Relaxed structures from a DFT study of Be on Ga's site at the As core of the Frank partial of vacancy type in GaAs (F-43m)

They can include metastable forms and reference structures, such as a clean host or a free molecule. Learned potentials proposed many of the starting structures, and made any amorphous part.

The defect in the dipole's cell (As308BeGa307, charge +1), relaxed in r2SCAN:
616
Lattice="21.3215 -21.2769 -1.8854 20.0624 21.2769 1.9412 0 0 16.0337" pbc="T T T"
As 23.972 -11.869 0.047
Ga 26.292 -11.041 0.02
As 26.295 -8.584 0.026
Ga 21.702 -7.747 0.043
Ga 28.543 -7.62 0
As 33.081 -7.47 0.02
Ga 14.817 -7.392 0.048
Ga 7.861 -6.656 0.045
Ga 35.281 -6.258 0.047
As 21.709 -5.302 0.04
As 28.517 -5.212 0.018
As 14.85 -4.96 0.041
Ga 24.011 -4.54 0.032
As 7.9 -4.188 0.038
Ga 30.558 -3.881 0.03
Ga 10.266 -3.663 -0.035
As 35.284 -3.731 0.047
Ga 3.348 -2.964 0.035
As 24.103 -2.106 0.028
Ga 29.545 -1.699 0.037
Ga 26.367 -1.223 0.015
As 19.109 -18.335 0.095
Ga 21.495 -17.572 0.101
As 21.589 -15.109 0.074
Ga 23.946 -14.331 0.061
Ga 16.949 -14.091 0.074
As 17.003 -11.624 0.06
Ga 19.348 -10.939 0.059
Ga 12.434 -10.405 0.075
As 19.379 -8.488 0.051
As 12.449 -7.95 0.084
Ga 17.195 -4.327 0.057
Ga 37.642 -2.844 0.055
As 17.253 -1.907 0.073
Ga 19.568 -1.164 0.06
Ga 12.632 -0.712 0.071
As 3.486 -0.477 0.053
As 37.712 -0.348 0.052
Ga 10.949 3.428 0.498
As 12.678 1.629 0.928
Ga 9.551 7.378 1.707
As 9.598 9.9 1.794
Ga 29.735 -10.698 1.948
As 7.386 6.118 1.906
As 14.098 7.676 1.914
As 16.317 11.034 1.946
Ga 11.703 11.309 1.892
Ga 27.492 -14.305 2.016
As 27.496 -11.807 2.016
As 22.841 -8.579 2.047
As 29.789 -8.217 1.995
Ga 25.152 -7.764 2.031
Ga 31.903 -6.798 2.024
As 25.151 -5.313 2.034
Ga 27.412 -4.387 2.018
As 31.897 -4.284 2.03
Ga 13.73 -4.141 2.046
As 4.49 -3.85 2.039
Ga 34.059 -2.933 2.043
As 27.725 -1.956 2.025
As 13.715 -1.736 2.039
Ga 23.003 -1.245 2.04
As 34.067 -0.303 2.041
Ga 4.792 0.299 2.035
Ga 31.874 0.995 2.03
As 23.004 1.181 2.038
Ga 25.309 1.955 2.029
As 4.982 2.8 2.024
As 32.159 3.478 2.023
Ga 7.397 3.552 2.046
Ga 34.544 4.036 2.025
As 25.305 4.362 2.023
As 18.526 4.538 2.039
Ga 27.651 4.927 2.021
Ga 20.823 5.309 2.024
As 34.657 6.523 2.012
As 27.732 7.36 2.006
As 20.855 7.747 1.997
Ga 30.11 7.862 2.008
Ga 23.17 8.48 2
Ga 16.352 8.592 1.963
As 30.129 10.319 1.999
As 23.192 10.922 1.984
Ga 25.531 11.598 1.99
Ga 18.622 11.872 1.963
As 25.56 14.044 1.981
As 18.64 14.328 1.954
Ga 20.979 15.105 1.967
As 21.041 17.566 1.962
As 22.69 -18.403 2.107
Ga 17.94 -17.48 2.097
As 25.141 -15.149 2.059
As 18.067 -14.999 2.081
Ga 20.428 -14.267 2.078
As 20.481 -11.802 2.065
As 13.552 -11.334 2.069
Ga 22.817 -11.037 2.052
Ga 15.903 -10.715 2.069
As 15.927 -8.266 2.063
As 8.96 -7.574 2.057
Ga 18.273 -7.619 2.06
Ga 11.31 -6.981 2.062
As 18.3 -5.182 2.06
As 11.322 -4.495 2.065
Ga 20.614 -4.45 2.05
Ga 6.875 -3.208 2.052
As 20.696 -2.014 2.05
Ga 16.096 -1.069 2.053
As 7.133 -0.704 2.059
Ga 38.949 0.462 2.055
As 16.26 1.331 2.06
Ga 18.541 2.112 2.052
Ga 14.023 5.282 2.116
As 11.607 4.728 2.659
As 12.771 1.493 3.413
As 10.848 6.876 3.685
Ga 12.916 8.274 3.907
As 12.898 10.706 3.92
Ga 15.14 11.776 3.947
As 15.152 14.253 3.94
As 17.503 17.603 3.949
Ga 26.292 -11.046 4.027
As 26.294 -8.586 4.03
As 12.453 -7.94 4.043
Ga 28.535 -7.608 3.992
As 33.08 -7.469 4.034
As 28.513 -5.204 4.014
Ga 24.013 -4.542 4.043
Ga 30.559 -3.882 4.026
As 35.283 -3.732 4.046
Ga 3.347 -2.965 4.036
As 17.255 -1.896 4.042
Ga 29.544 -1.7 4.014
Ga 19.572 -1.161 4.043
Ga 26.367 -1.229 4.042
As 3.492 -0.48 4.016
Ga 1.157 0.401 4.004
As 30.534 0.498 4.039
Ga 35.36 0.521 4.037
As 26.396 1.152 4.049
Ga 21.88 2.025 4.039
Ga 15.104 2.141 4.008
As 35.621 3.054 4.033
Ga 3.761 3.653 4.005
As 28.737 4.117 4.046
As 21.915 4.458 4.036
Ga 31.125 4.48 4.04
Ga 24.225 5.194 4.043
As 31.216 6.937 4.018
Ga 33.58 7.482 4.02
As 24.281 7.623 4.003
As 17.448 7.79 3.991
Ga 26.62 8.273 3.989
Ga 19.748 8.592 4.002
As 26.647 10.707 3.988
As 19.754 11.038 3.976
Ga 29.021 11.243 4.001
Ga 22.08 11.795 3.985
As 22.117 14.25 3.975
Ga 24.469 14.956 3.987
Ga 17.47 15.134 3.955
Ga 19.87 18.403 3.961
As 19.966 20.881 3.956
As 19.115 -18.334 4.103
Ga 21.502 -17.574 4.111
As 21.594 -15.111 4.083
Ga 23.953 -14.337 4.07
Ga 16.949 -14.095 4.085
As 23.974 -11.873 4.053
As 17.003 -11.628 4.077
Ga 19.349 -10.939 4.071
Ga 12.441 -10.395 4.059
As 19.38 -8.487 4.068
Ga 21.704 -7.747 4.055
Ga 14.818 -7.376 4.072
Ga 7.859 -6.653 4.065
Ga 35.28 -6.259 4.053
As 21.71 -5.302 4.058
As 14.846 -4.94 4.071
Ga 17.194 -4.318 4.061
As 7.895 -4.182 4.076
Ga 37.64 -2.844 4.063
As 24.101 -2.108 4.051
Ga 12.689 -0.842 4.074
As 37.71 -0.347 4.057
As 19.583 1.269 4.072
As 8.557 2.582 4.099
As 15.18 4.527 4.096
Ga 17.455 5.36 4.058
Ga 10.261 -3.666 4.168
Ga 8.23 0.08 4.16
Ga 11.028 3.018 4.303
As 10.338 -1.24 4.79
Ga 28.613 1.826 4.802
Ga 9.55 7.329 5.808
As 9.611 9.868 5.818
Ga 29.717 -10.655 5.936
As 7.351 6.143 5.908
Ga 11.698 11.312 5.922
As 27.496 -11.8 6.029
As 29.779 -8.182 5.987
Ga 25.158 -7.765 6.039
Ga 31.899 -6.777 6.029
As 25.157 -5.314 6.043
Ga 27.419 -4.391 6.026
As 31.893 -4.265 6.035
As 4.466 -3.851 6.048
Ga 34.074 -2.943 6.05
As 27.748 -1.96 6.033
As 34.128 -0.33 6.049
Ga 4.662 0.336 6.042
Ga 31.934 0.875 6.04
Ga 25.217 1.914 6.043
As 4.956 2.819 6.017
As 32.158 3.415 6.031
Ga 34.53 4.027 6.036
As 25.337 4.343 6.034
Ga 27.67 5.06 6.028
Ga 20.823 5.302 6.048
As 34.655 6.516 6.027
As 13.999 7.519 5.952
As 27.717 7.457 6.014
As 20.87 7.742 6.001
Ga 30.113 7.881 6.016
Ga 16.265 8.522 5.987
Ga 23.182 8.484 6.005
As 30.137 10.334 6.009
As 23.195 10.924 5.991
As 16.286 10.984 5.96
Ga 25.539 11.581 5.999
Ga 18.599 11.847 5.975
As 25.562 14.034 5.993
As 18.628 14.31 5.964
Ga 20.97 15.096 5.975
As 21.039 17.56 5.967
As 22.698 -18.399 6.122
Ga 17.942 -17.48 6.105
As 25.143 -15.143 6.08
As 18.069 -15 6.09
Ga 20.43 -14.267 6.086
Ga 27.495 -14.303 6.054
As 20.485 -11.803 6.074
As 13.542 -11.309 6.078
Ga 22.821 -11.038 6.06
Ga 15.899 -10.71 6.081
As 22.846 -8.58 6.056
As 15.92 -8.259 6.082
As 8.976 -7.579 6.066
Ga 18.265 -7.607 6.072
Ga 11.359 -7.096 6.073
As 18.282 -5.168 6.077
As 11.41 -4.667 6.077
Ga 20.6 -4.447 6.062
Ga 13.749 -4.031 6.072
Ga 6.83 -3.178 6.074
As 20.651 -2.011 6.069
As 13.875 -1.592 6.058
Ga 22.967 -1.251 6.053
Ga 16.219 -1.029 6.063
As 6.918 -0.644 6.104
Ga 38.96 0.462 6.063
As 22.932 1.176 6.058
As 16.118 1.376 6.093
Ga 18.439 2.122 6.061
Ga 7.37 3.604 6.059
As 18.522 4.547 6.081
Ga 14.008 5.079 6.151
As 12.059 3.511 6.495
As 10.376 -1.198 7.312
Ga 28.614 1.831 7.274
Ga 12.698 -0.525 7.925
As 10.718 6.877 7.856
As 12.886 10.669 7.933
As 15.147 14.251 7.948
Ga 26.293 -11.039 8.041
As 26.297 -8.582 8.042
Ga 28.541 -7.61 8.009
As 33.077 -7.447 8.04
As 28.517 -5.204 8.027
Ga 24.014 -4.541 8.049
Ga 30.559 -3.877 8.039
Ga 10.275 -3.621 7.978
Ga 29.544 -1.697 8.049
Ga 26.368 -1.228 8.033
Ga 8.338 0.194 7.978
Ga 1.163 0.405 8.043
As 30.534 0.502 8.038
As 26.399 1.153 8.032
As 35.624 3.052 8.04
Ga 3.773 3.659 8.022
As 28.738 4.125 8.014
Ga 31.128 4.483 8.019
Ga 24.221 5.192 8.024
As 31.218 6.941 8.02
Ga 33.577 7.5 8.025
As 24.279 7.622 8.014
As 17.468 7.804 7.987
Ga 12.859 8.212 7.959
Ga 26.618 8.271 8.035
Ga 19.763 8.599 7.994
As 26.645 10.705 8.014
As 19.76 11.043 7.981
Ga 29.016 11.243 8.013
Ga 15.123 11.767 7.958
Ga 22.085 11.798 7.992
As 22.115 14.252 7.983
Ga 24.464 14.956 7.991
Ga 17.468 15.135 7.964
As 17.506 17.606 7.956
Ga 19.878 18.408 7.969
As 19.994 20.887 7.965
As 19.114 -18.333 8.112
Ga 21.501 -17.571 8.119
As 21.591 -15.108 8.093
Ga 23.948 -14.331 8.083
Ga 16.952 -14.09 8.093
As 23.975 -11.869 8.064
As 17.006 -11.623 8.085
Ga 19.352 -10.936 8.077
Ga 12.436 -10.395 8.094
As 19.381 -8.484 8.073
As 12.448 -7.937 8.105
Ga 21.706 -7.746 8.062
Ga 14.807 -7.347 8.083
Ga 7.868 -6.641 8.064
Ga 35.28 -6.249 8.063
As 21.71 -5.3 8.063
As 14.828 -4.901 8.09
Ga 17.18 -4.291 8.082
As 7.913 -4.169 8.056
As 35.283 -3.725 8.063
Ga 3.355 -2.952 8.054
Ga 37.642 -2.842 8.072
As 24.101 -2.107 8.05
As 17.218 -1.867 8.117
Ga 19.544 -1.151 8.086
As 3.501 -0.466 8.073
As 37.713 -0.346 8.068
Ga 35.363 0.521 8.061
As 19.542 1.279 8.075
Ga 21.849 2.026 8.067
As 8.572 2.826 8.095
As 21.911 4.459 8.058
Ga 17.432 5.382 8.101
Ga 15.03 2.148 8.162
As 15.165 4.546 8.204
Ga 10.636 4.408 8.299
As 12.618 1.884 8.355
Ga 9.476 7.611 9.796
As 9.534 10.058 9.874
Ga 11.7 11.344 9.927
Ga 29.683 -10.6 10.013
As 29.765 -8.144 10.034
Ga 25.156 -7.764 10.05
Ga 31.898 -6.768 10.044
Ga 27.416 -4.389 10.036
As 31.892 -4.262 10.047
As 27.731 -1.958 10.042
Ga 31.876 0.996 10.046
Ga 25.297 1.954 10.048
As 4.975 2.826 10.049
As 32.161 3.479 10.038
Ga 34.546 4.037 10.041
As 25.304 4.361 10.043
Ga 27.65 4.929 10.038
As 7.374 6.203 9.964
As 34.659 6.524 10.029
As 27.733 7.362 10.024
As 14.119 7.658 9.953
As 20.86 7.749 10.009
Ga 30.111 7.866 10.026
Ga 23.174 8.483 10.014
Ga 16.361 8.598 9.991
As 30.132 10.324 10.018
As 23.197 10.927 9.999
As 16.32 11.039 9.966
Ga 25.536 11.605 10.007
Ga 18.625 11.877 9.982
As 25.567 14.054 9.997
As 18.644 14.332 9.972
Ga 20.983 15.111 9.985
As 21.047 17.572 9.979
As 22.691 -18.399 10.132
Ga 17.942 -17.482 10.113
As 25.131 -15.142 10.093
As 18.068 -15.002 10.098
Ga 20.428 -14.268 10.096
Ga 27.473 -14.287 10.066
As 20.483 -11.804 10.081
As 27.482 -11.785 10.055
As 13.553 -11.329 10.085
Ga 22.819 -11.037 10.07
Ga 15.902 -10.7 10.086
As 22.845 -8.58 10.064
As 15.923 -8.244 10.083
As 8.969 -7.559 10.072
Ga 18.27 -7.603 10.077
Ga 11.317 -6.945 10.078
As 25.155 -5.314 10.051
As 18.288 -5.163 10.079
As 11.323 -4.453 10.082
Ga 20.606 -4.441 10.068
Ga 13.702 -3.956 10.066
As 4.509 -3.828 10.055
Ga 6.897 -3.162 10.061
Ga 34.059 -2.924 10.06
As 20.678 -2.004 10.073
As 13.615 -1.518 10.069
Ga 22.99 -1.243 10.059
Ga 16.03 -1.006 10.101
As 7.186 -0.64 10.064
As 34.07 -0.298 10.057
Ga 4.82 0.324 10.051
Ga 38.953 0.464 10.071
As 22.986 1.184 10.062
Ga 18.451 2.12 10.09
Ga 7.37 3.634 10.084
As 18.509 4.548 10.109
Ga 20.809 5.311 10.066
As 16.152 1.389 10.165
Ga 14.018 5.27 10.251
As 11.572 4.779 10.661
As 12.607 1.708 11.748
As 10.884 6.969 11.654
As 12.915 10.731 11.935
Ga 28.522 -7.585 12.04
As 33.078 -7.447 12.048
As 28.506 -5.187 12.05
Ga 29.546 -1.696 12.037
As 3.503 -0.468 12.026
Ga 1.164 0.405 12.019
As 35.623 3.054 12.05
Ga 3.762 3.659 12.037
As 31.219 6.94 12.035
Ga 33.582 7.487 12.036
As 24.281 7.626 12.02
As 17.468 7.794 12.007
Ga 12.98 8.305 11.963
Ga 26.621 8.279 12.006
Ga 19.758 8.595 12.012
As 26.652 10.714 12.005
As 19.764 11.044 11.991
Ga 29.026 11.255 12.017
Ga 15.149 11.797 11.967
Ga 22.088 11.804 12
As 15.157 14.269 11.955
As 22.128 14.261 11.99
Ga 24.48 14.973 12.003
Ga 17.476 15.144 11.972
As 17.507 17.611 11.965
Ga 19.875 18.409 11.977
As 19.972 20.886 11.972
As 19.112 -18.336 12.122
Ga 21.499 -17.575 12.131
As 21.587 -15.112 12.104
Ga 23.942 -14.335 12.095
Ga 16.948 -14.096 12.098
As 23.966 -11.872 12.078
As 17.004 -11.629 12.086
Ga 26.279 -11.037 12.058
Ga 19.349 -10.938 12.084
Ga 12.443 -10.385 12.073
As 26.289 -8.579 12.058
As 19.381 -8.487 12.077
As 12.45 -7.928 12.055
Ga 21.705 -7.747 12.069
Ga 14.805 -7.327 12.077
Ga 7.859 -6.646 12.077
Ga 35.282 -6.247 12.068
As 21.712 -5.301 12.068
As 14.818 -4.875 12.069
Ga 24.016 -4.541 12.058
Ga 17.177 -4.295 12.081
As 7.895 -4.174 12.083
Ga 30.559 -3.877 12.053
As 35.284 -3.723 12.063
Ga 3.355 -2.954 12.05
Ga 37.642 -2.839 12.079
As 24.104 -2.108 12.062
As 17.216 -1.873 12.068
Ga 26.37 -1.229 12.057
Ga 19.54 -1.148 12.064
As 37.712 -0.344 12.072
As 30.537 0.501 12.055
Ga 35.362 0.522 12.054
As 26.402 1.152 12.06
As 19.54 1.281 12.097
Ga 21.848 2.026 12.06
Ga 14.941 2.223 12.138
As 8.56 2.645 12.124
As 28.741 4.12 12.061
As 21.915 4.459 12.063
Ga 31.129 4.482 12.055
Ga 24.225 5.196 12.062
Ga 17.347 5.358 12.104
Ga 10.257 -3.645 12.189
Ga 12.649 -0.622 12.221
Ga 8.262 0.124 12.197
As 15.053 4.603 12.318
Ga 10.964 3.32 12.56
As 10.329 -1.234 12.848
Ga 28.616 1.83 12.815
Ga 9.571 7.389 13.741
As 9.598 9.918 13.83
As 7.385 6.148 13.933
As 14.125 7.509 13.947
Ga 11.696 11.341 13.922
As 27.496 -11.807 14.049
Ga 29.723 -10.67 13.964
As 29.781 -8.195 14.019
As 32.158 3.415 14.048
As 25.345 4.344 14.047
Ga 27.676 5.063 14.043
As 34.655 6.516 14.043
As 27.718 7.46 14.03
As 20.867 7.742 14.019
Ga 30.114 7.886 14.033
Ga 23.178 8.483 14.023
Ga 16.306 8.569 13.994
As 30.14 10.34 14.024
As 23.195 10.925 14.007
As 16.315 11.019 13.973
Ga 25.538 11.583 14.015
Ga 18.619 11.867 13.99
As 25.564 14.036 14.009
As 18.641 14.326 13.979
Ga 20.981 15.107 13.99
As 21.047 17.569 13.982
As 22.695 -18.402 14.143
Ga 17.938 -17.482 14.121
As 25.145 -15.147 14.096
As 18.065 -15.001 14.106
Ga 20.424 -14.267 14.104
Ga 27.501 -14.313 14.056
As 20.48 -11.804 14.09
As 13.541 -11.309 14.091
Ga 22.814 -11.035 14.08
Ga 15.898 -10.711 14.085
As 22.842 -8.578 14.074
As 15.919 -8.26 14.07
Ga 25.152 -7.76 14.062
As 8.974 -7.578 14.079
Ga 18.266 -7.613 14.08
Ga 11.357 -7.098 14.089
Ga 31.898 -6.78 14.051
As 25.155 -5.31 14.063
As 18.285 -5.177 14.076
As 11.408 -4.671 14.09
Ga 20.602 -4.449 14.071
Ga 27.415 -4.382 14.058
As 31.893 -4.267 14.059
Ga 13.742 -4.01 14.102
As 4.459 -3.859 14.063
Ga 6.822 -3.192 14.08
Ga 34.074 -2.944 14.07
As 20.654 -2.014 14.069
As 27.749 -1.953 14.057
As 13.842 -1.566 14.138
Ga 22.97 -1.253 14.062
Ga 16.192 -1.017 14.108
As 6.896 -0.667 14.092
As 34.129 -0.331 14.066
Ga 4.654 0.335 14.064
Ga 38.96 0.46 14.079
Ga 31.936 0.875 14.057
As 22.939 1.174 14.059
As 16.07 1.384 14.149
Ga 25.222 1.915 14.051
Ga 18.401 2.129 14.102
As 4.966 2.82 14.053
Ga 7.391 3.596 14.071
Ga 34.531 4.027 14.052
As 18.499 4.552 14.096
Ga 20.803 5.302 14.064
Be 14.007 5.302 14.19
As 11.757 4.69 14.61
Ga 28.616 1.831 15.287
As 10.323 -1.231 15.367
As 10.908 6.858 15.674
Ga 12.962 8.287 15.877
As 12.911 10.717 15.925
Ga 8.25 0.104 16.011
As 26.402 1.156 16.044
Ga 3.77 3.654 16.042
As 28.74 4.124 16.03
Ga 31.129 4.483 16.036
As 15.029 4.605 16.049
Ga 24.229 5.194 16.034
As 31.217 6.941 16.035
Ga 33.577 7.5 16.04
As 24.277 7.623 16.032
As 17.462 7.786 16.003
Ga 19.753 8.587 16.016
As 26.644 10.704 16.03
As 19.757 11.035 15.998
Ga 29.015 11.243 16.028
Ga 15.146 11.794 15.964
Ga 22.08 11.792 16.009
As 22.111 14.246 15.999
As 15.156 14.269 15.963
Ga 24.459 14.949 16.007
Ga 17.477 15.144 15.979
As 17.51 17.613 15.972
Ga 19.882 18.411 15.984
As 19.996 20.888 15.978
Ga 1.154 0.402 16.061
As 30.534 0.5 16.055
Ga 35.361 0.519 16.08
As 19.579 1.266 16.067
Ga 21.876 2.023 16.072
As 8.574 2.633 16.111
As 35.621 3.05 16.057
As 21.923 4.456 16.058
Ga 17.348 5.35 16.095
Ga 26.617 8.272 16.052
Ga 15.028 2.223 16.217
